DFT results

Q: What does r²SCAN give for Gd₂Ir₂Be (Immm)?
A: The plasma frequency is 4.18 eV, the rms Fermi velocity is 5.40 ×10⁵ m/s, the resistivity times mean free path is 16.3 ×10⁻¹⁶ Ω m², the lowest plasma frequency is 3.19 eV, the highest plasma frequency is 5.57 eV and the resistivity times mean free path along best axis is 9.70 ×10⁻¹⁶ Ω m².